When BiTiNbO6 (P-31c) is calculated with r2SCAN shifted to the HSE06 gap, the n(E ⊥ c) at 589 nm is 2.51 and the refractive index along the c axis at 589 nm is 2.46. When FeC₆N₂H₄Br₂ (Pmc2₁) is calculated with r2SCAN+rVV10 shifted to the HSE06 gap, the refractive index n along [100] at λ = 589 nm is 1.77, the refractive index along the b axis at 589 nm is 2.16 and the refractive index along the c axis at 589 nm is 2.51. When MnWO₃ (R3̄) is calculated with r2SCAN+U shifted to the HSE06 gap, the n(E ⊥ c) at 589 nm is 1.93 and the refractive index along the c axis at 589 nm is 2.30. We ran r2SCAN+rVV10 shifted to the HSE06 gap on K2ZnSnTe4 (I-42m) and found that its n(E ⊥ c) at 589 nm is 3.14 and its refractive index along the c axis at 589 nm is 3.65. We ran r2SCAN shifted to the HSE06 gap on matlockite-type PmOCl and found that its n(E ⊥ c) at 589 nm is 2.03 and its refractive index along the c axis at 589 nm is 1.99. We ran r2SCAN shifted to the HSE06 gap on Rb₂Pd₃HfS₆ (Fmmm) and found that its refractive index n along [100] at λ = 589 nm is 2.90, its refractive index along the b axis at 589 nm is 2.58 and its refractive index along the c axis at 589 nm is 2.83. When BaLaSb2S6 (P21/c) is calculated with r2SCAN+rVV10 shifted to the HSE06 gap, the refractive index along the b axis at 589 nm is 2.91, the refractive index at 35° from [001] at a wavelength of 589 nm is 3.07 and the index of refraction at 38° to the a-axis for a wavelength of 589 nm is 3.24. When NaMnTiS₃ (P1̄) is calculated with r2SCAN shifted to the HSE06 gap, the refractive index at 589 nm nearly parallel to a* is 2.43, the principal refractive index at 589 nm (9° from b) is 2.86 and the refractive index n for 589 nm light polarised almost normal to the a–b plane is 3.96. We ran r2SCAN shifted to the HSE06 gap on LiCa₄F₁₀ (C2/m) and found that its refractive index at 28° from [001] at a wavelength of 589 nm is 1.45, its refractive index along the b axis at 589 nm is 1.46 and its index of refraction at 22° to the a-axis for a wavelength of 589 nm is 1.65. We ran r2SCAN+rVV10 shifted to the HSE06 gap on RbKNaBi (P6₃mc) and found that its n(E ⊥ c) at 589 nm is 3.51 and its refractive index along the c axis at 589 nm is 3.34. We ran r2SCAN shifted to the HSE06 gap on LuNpO₄ (P4/mmm) and found that its n(E ⊥ c) at 589 nm is 2.80 and its refractive index along the c axis at 589 nm is 2.29. When NaLi₂TiCl₆ (P1) is calculated with r2SCAN+U shifted to the HSE06 gap, the principal refractive index at 589 nm (64° from b) is 1.78, the refractive index at 45° from [001] at a wavelength of 589 nm is 1.80 and the index of refraction at 27° to the a-axis for a wavelength of 589 nm is 1.81.